* NaGeBiTe3 in No. 156: DFT (PBEsol) volume per atom 29.8 Å³ per atom
* WNi4Al3 in I4/mmm: PET-OMat-S (machine-learned potential) frequency of the lowest Γ-point optical mode (negative values denote imaginary frequencies) 94.04 1/cm